Relaxed structures from a DFT study of these cases, among others:
- a bilayer of PtSSe (Se-Pt-S from the bottom) on HfS2 in AbC AbC stacking; sites lettered from the bottom, anions in capitals, strained to a common lattice
- a bilayer of PtSSe (Se-Pt-S from the bottom) on HfS2 in AbC BcA stacking; sites lettered from the bottom, anions in capitals, strained to a common lattice
- a bilayer of PtSSe (Se-Pt-S from the bottom) on HfS2 midway between AbC AbC and AbC BcA stacking; sites lettered from the bottom, anions in capitals, strained to a common lattice
- a bilayer of PtSSe (Se-Pt-S from the bottom) on HfS2 in AbC CaB stacking; sites lettered from the bottom, anions in capitals, strained to a common lattice
- a bilayer of PtSSe (Se-Pt-S from the bottom) on HfS2 sliding from AbC AbC to AbC BcA stacking; sites lettered from the bottom, anions in capitals, strained to a common lattice
- a bilayer of PtSSe (Se-Pt-S from the bottom) on HfS2 with its upper layer shifted 1/6 of the cell's long diagonal from AbC CaB stacking; sites lettered from the bottom, anions in capitals, strained to a common lattice
- a bilayer of PtSSe (Se-Pt-S from the bottom) on HfS2 with its upper layer shifted 5/12 of the cell's long diagonal from AbC CaB stacking; sites lettered from the bottom, anions in capitals, strained to a common lattice
- a bilayer of PtSSe (Se-Pt-S from the bottom) on HfS2 with its upper layer shifted 7/12 of the cell's long diagonal from AbC CaB stacking; sites lettered from the bottom, anions in capitals, strained to a common lattice

They can include metastable forms, forms that only their symmetry keeps from distorting, and reference structures, such as a clean host or a free molecule. Many lattices were held, and may come from another functional.

A free-standing sheet (1 Hf, 1 Pt, 3 S and 1 Se atoms), relaxed in r2SCAN+rVV10:
6
Lattice="3.1321 -1.8083 0 3.1321 1.8083 0 0 0 23" pbc="T T F"
S 0 0 6.916
Hf 2.088 0 8.36
S 4.176 0 9.803
Se 4.176 0 13.516
Pt 0 0 14.863
S 2.088 0 16.084

A free-standing sheet (1 Hf, 1 Pt, 3 S and 1 Se atoms), relaxed in r2SCAN+rVV10 with the layers' lateral shift held:
6
Lattice="3.1321 -1.8083 0 3.1321 1.8083 0 0 0 23" pbc="T T F"
S 0 0 7.047
Hf 2.091 0 8.49
S 4.173 0 9.934
Se 5.223 0 13.386
Pt 1.043 0 14.732
S 3.131 0 15.953

A free-standing sheet (1 Hf, 1 Pt, 3 S and 1 Se atoms), relaxed in r2SCAN+rVV10:
6
Lattice="3.1321 -1.8083 0 3.1321 1.8083 0 0 0 23" pbc="T T F"
S 0 0 7.238
Hf 2.088 0 8.68
S 4.176 0 10.126
Se 0 0 13.197
Pt 2.088 0 14.539
S 4.176 0 15.762

A free-standing sheet (1 Hf, 1 Pt, 3 S and 1 Se atoms), relaxed in r2SCAN+rVV10 with the layers' lateral shift held:
6
Lattice="3.1321 -1.8083 0 3.1321 1.8083 0 0 0 23" pbc="T T F"
S 6.263 0 7.2
Hf 2.088 0 8.643
S 4.177 0 10.087
Se 0.52 0 13.235
Pt 2.611 0 14.577
S 4.699 0 15.8

A free-standing sheet (1 Hf, 1 Pt, 3 S and 1 Se atoms), relaxed in r2SCAN+rVV10 with the layers' lateral shift held:
6
Lattice="3.1321 -1.8083 0 3.1321 1.8083 0 0 0 23" pbc="T T F"
S 6.263 0 7.158
Hf 2.09 0 8.601
S 4.176 0 10.045
Se 1.043 0 13.275
Pt 3.133 0 14.62
S 5.22 0 15.842

A free-standing sheet (1 Hf, 1 Pt, 3 S and 1 Se atoms), relaxed in r2SCAN+rVV10 with the layers' lateral shift held:
6
Lattice="3.1321 -1.8083 0 3.1321 1.8083 0 0 0 23" pbc="T T F"
S -0.001 0 7.165
Hf 2.09 0 8.608
S 4.174 0 10.052
Se 1.567 0 13.269
Pt 3.654 0 14.614
S 5.741 0 15.835

A free-standing sheet (1 Hf, 1 Pt, 3 S and 1 Se atoms), relaxed in r2SCAN+rVV10:
6
Lattice="3.1321 -1.8083 0 3.1321 1.8083 0 0 0 23" pbc="T T F"
S 0 0 7.185
Hf 2.088 0 8.628
S 4.176 0 10.072
Se 2.088 0 13.249
Pt 4.176 0 14.594
S 0 0 15.815

A free-standing sheet (1 Hf, 1 Pt, 3 S and 1 Se atoms), relaxed in r2SCAN+rVV10 with the layers' lateral shift held:
6
Lattice="3.1321 -1.8083 0 3.1321 1.8083 0 0 0 23" pbc="T T F"
S 0 0 7.041
Hf 2.084 0 8.484
S 4.18 0 9.927
Se 3.13 0 13.392
Pt 5.221 0 14.738
S 1.045 0 15.959

A free-standing sheet (1 Hf, 1 Pt, 3 S and 1 Se atoms), relaxed in rev-vdW-DF2:
6
Lattice="3.1371 -1.8112 0 3.1371 1.8112 0 0 0 23" pbc="T T F"
S 0 0 6.944
Hf 2.091 0 8.396
S 4.183 0 9.849
Se 4.183 0 13.463
Pt 0 0 14.827
S 2.091 0 16.056

A free-standing sheet (1 Hf, 1 Pt, 3 S and 1 Se atoms), relaxed in rev-vdW-DF2 with the layers' lateral shift held:
6
Lattice="3.1371 -1.8112 0 3.1371 1.8112 0 0 0 23" pbc="T T F"
S 0 0 7.069
Hf 2.094 0 8.521
S 4.18 0 9.975
Se 5.231 0 13.339
Pt 1.044 0 14.701
S 3.136 0 15.931

A free-standing sheet (1 Hf, 1 Pt, 3 S and 1 Se atoms), relaxed in rev-vdW-DF2:
6
Lattice="3.1371 -1.8112 0 3.1371 1.8112 0 0 0 23" pbc="T T F"
S 0 0 7.271
Hf 2.091 0 8.722
S 4.183 0 10.179
Se 0 0 13.139
Pt 2.091 0 14.496
S 4.183 0 15.728

A free-standing sheet (1 Hf, 1 Pt, 3 S and 1 Se atoms), relaxed in rev-vdW-DF2 with the layers' lateral shift held:
6
Lattice="3.1371 -1.8112 0 3.1371 1.8112 0 0 0 23" pbc="T T F"
S 6.273 0 7.227
Hf 2.092 0 8.678
S 4.184 0 10.134
Se 0.521 0 13.183
Pt 2.616 0 14.542
S 4.706 0 15.773

A free-standing sheet (1 Hf, 1 Pt, 3 S and 1 Se atoms), relaxed in rev-vdW-DF2 with the layers' lateral shift held:
6
Lattice="3.1371 -1.8112 0 3.1371 1.8112 0 0 0 23" pbc="T T F"
S 6.272 0 7.183
Hf 2.094 0 8.634
S 4.182 0 10.089
Se 1.045 0 13.226
Pt 3.138 0 14.587
S 5.228 0 15.817

A free-standing sheet (1 Hf, 1 Pt, 3 S and 1 Se atoms), relaxed in rev-vdW-DF2 with the layers' lateral shift held:
6
Lattice="3.1371 -1.8112 0 3.1371 1.8112 0 0 0 23" pbc="T T F"
S 6.273 0 7.183
Hf 2.095 0 8.634
S 4.18 0 10.089
Se 1.569 0 13.225
Pt 3.66 0 14.588
S 5.751 0 15.817

A free-standing sheet (1 Hf, 1 Pt, 3 S and 1 Se atoms), relaxed in rev-vdW-DF2:
6
Lattice="3.1371 -1.8112 0 3.1371 1.8112 0 0 0 23" pbc="T T F"
S 0 0 7.202
Hf 2.091 0 8.653
S 4.183 0 10.108
Se 2.091 0 13.206
Pt 4.183 0 14.569
S 0 0 15.798

A free-standing sheet (1 Hf, 1 Pt, 3 S and 1 Se atoms), relaxed in rev-vdW-DF2 with the layers' lateral shift held:
6
Lattice="3.1371 -1.8112 0 3.1371 1.8112 0 0 0 23" pbc="T T F"
S 0.001 0 7.059
Hf 2.086 0 8.511
S 4.187 0 9.964
Se 3.135 0 13.349
Pt 5.229 0 14.712
S 1.047 0 15.941

A free-standing sheet (1 Hf, 1 Pt, 3 S and 1 Se atoms), relaxed in optB86b-vdW:
6
Lattice="3.1339 -1.8093 0 3.1339 1.8093 0 0 0 23" pbc="T T F"
S 0 0 6.942
Hf 2.089 0 8.395
S 4.178 0 9.849
Se 4.178 0 13.463
Pt 0 0 14.829
S 2.089 0 16.059

A free-standing sheet (1 Hf, 1 Pt, 3 S and 1 Se atoms), relaxed in optB86b-vdW with the layers' lateral shift held:
6
Lattice="3.1339 -1.8093 0 3.1339 1.8093 0 0 0 23" pbc="T T F"
S 0 0 7.066
Hf 2.092 0 8.519
S 4.175 0 9.974
Se 5.226 0 13.339
Pt 1.043 0 14.704
S 3.133 0 15.934

A free-standing sheet (1 Hf, 1 Pt, 3 S and 1 Se atoms), relaxed in optB86b-vdW:
6
Lattice="3.1339 -1.8093 0 3.1339 1.8093 0 0 0 23" pbc="T T F"
S 0 0 7.265
Hf 2.089 0 8.717
S 4.178 0 10.176
Se 0 0 13.143
Pt 2.089 0 14.502
S 4.178 0 15.734

A free-standing sheet (1 Hf, 1 Pt, 3 S and 1 Se atoms), relaxed in optB86b-vdW with the layers' lateral shift held:
6
Lattice="3.1339 -1.8093 0 3.1339 1.8093 0 0 0 23" pbc="T T F"
S 6.266 0 7.221
Hf 2.09 0 8.674
S 4.179 0 10.131
Se 0.52 0 13.186
Pt 2.613 0 14.547
S 4.701 0 15.779

A free-standing sheet (1 Hf, 1 Pt, 3 S and 1 Se atoms), relaxed in optB86b-vdW with the layers' lateral shift held:
6
Lattice="3.1339 -1.8093 0 3.1339 1.8093 0 0 0 23" pbc="T T F"
S 6.266 0 7.178
Hf 2.092 0 8.631
S 4.178 0 10.087
Se 1.044 0 13.228
Pt 3.135 0 14.591
S 5.223 0 15.822

A free-standing sheet (1 Hf, 1 Pt, 3 S and 1 Se atoms), relaxed in optB86b-vdW with the layers' lateral shift held:
6
Lattice="3.1339 -1.8093 0 3.1339 1.8093 0 0 0 23" pbc="T T F"
S 6.266 0 7.178
Hf 2.093 0 8.631
S 4.176 0 10.087
Se 1.567 0 13.227
Pt 3.657 0 14.591
S 5.745 0 15.822

A free-standing sheet (1 Hf, 1 Pt, 3 S and 1 Se atoms), relaxed in optB86b-vdW:
6
Lattice="3.1339 -1.8093 0 3.1339 1.8093 0 0 0 23" pbc="T T F"
S 0 0 7.197
Hf 2.089 0 8.65
S 4.178 0 10.106
Se 2.089 0 13.208
Pt 4.178 0 14.572
S 0 0 15.802

A free-standing sheet (1 Hf, 1 Pt, 3 S and 1 Se atoms), relaxed in optB86b-vdW with the layers' lateral shift held:
6
Lattice="3.1339 -1.8093 0 3.1339 1.8093 0 0 0 23" pbc="T T F"
S 0.001 0 7.056
Hf 2.084 0 8.509
S 4.183 0 9.964
Se 3.132 0 13.349
Pt 5.224 0 14.714
S 1.046 0 15.944

A free-standing sheet (1 Hf, 1 Pt, 3 S and 1 Se atoms), relaxed in LDA:
6
Lattice="3.1007 -1.7902 0 3.1007 1.7902 0 0 0 23" pbc="T T F"
S 0 0 7.031
Hf 2.067 0 8.467
S 4.134 0 9.904
Se 4.134 0 13.431
Pt 0 0 14.77
S 2.067 0 15.969

A free-standing sheet (1 Hf, 1 Pt, 3 S and 1 Se atoms), relaxed in LDA with the layers' lateral shift held:
6
Lattice="3.1007 -1.7902 0 3.1007 1.7902 0 0 0 23" pbc="T T F"
S 6.201 0 7.167
Hf 2.071 0 8.602
S 4.132 0 10.041
Se 5.17 0 13.296
Pt 1.032 0 14.634
S 3.1 0 15.833

A free-standing sheet (1 Hf, 1 Pt, 3 S and 1 Se atoms), relaxed in LDA:
6
Lattice="3.1007 -1.7902 0 3.1007 1.7902 0 0 0 23" pbc="T T F"
S 0 0 7.399
Hf 2.067 0 8.832
S 4.134 0 10.278
Se 0 0 13.066
Pt 2.067 0 14.398
S 4.134 0 15.6

A free-standing sheet (1 Hf, 1 Pt, 3 S and 1 Se atoms), relaxed in LDA with the layers' lateral shift held:
6
Lattice="3.1007 -1.7902 0 3.1007 1.7902 0 0 0 23" pbc="T T F"
S 6.199 0 7.348
Hf 2.069 0 8.782
S 4.135 0 10.225
Se 0.515 0 13.116
Pt 2.586 0 14.45
S 4.651 0 15.651

A free-standing sheet (1 Hf, 1 Pt, 3 S and 1 Se atoms), relaxed in LDA with the layers' lateral shift held:
6
Lattice="3.1007 -1.7902 0 3.1007 1.7902 0 0 0 23" pbc="T T F"
S 6.198 0 7.292
Hf 2.072 0 8.726
S 4.132 0 10.167
Se 1.033 0 13.171
Pt 3.102 0 14.508
S 5.167 0 15.708

A free-standing sheet (1 Hf, 1 Pt, 3 S and 1 Se atoms), relaxed in LDA with the layers' lateral shift held:
6
Lattice="3.1007 -1.7902 0 3.1007 1.7902 0 0 0 23" pbc="T T F"
S 6.199 0 7.289
Hf 2.073 0 8.724
S 4.131 0 10.165
Se 1.551 0 13.173
Pt 3.618 0 14.511
S 5.684 0 15.71

A free-standing sheet (1 Hf, 1 Pt, 3 S and 1 Se atoms), relaxed in LDA:
6
Lattice="3.1007 -1.7902 0 3.1007 1.7902 0 0 0 23" pbc="T T F"
S 0 0 7.307
Hf 2.067 0 8.742
S 4.134 0 10.182
Se 2.067 0 13.155
Pt 4.134 0 14.494
S 0 0 15.692

A free-standing sheet (1 Hf, 1 Pt, 3 S and 1 Se atoms), relaxed in LDA with the layers' lateral shift held:
6
Lattice="3.1007 -1.7902 0 3.1007 1.7902 0 0 0 23" pbc="T T F"
S 0.002 0 7.155
Hf 2.061 0 8.59
S 4.138 0 10.029
Se 3.099 0 13.308
Pt 5.169 0 14.646
S 1.034 0 15.845

A free-standing sheet (1 Hf, 1 Pt, 3 S and 1 Se atoms), relaxed in r2SCAN+rVV10 with the layers' lateral shift held:
6
Lattice="3.1321 -1.8083 0 3.1321 1.8083 0 0 0 23" pbc="T T F"
S 3.131 1.808 7.11
Hf 2.09 -0.003 8.553
S 4.176 0.004 9.996
Se 1.044 0.449 13.324
Pt 3.133 0.453 14.669
S 5.22 0.454 15.89
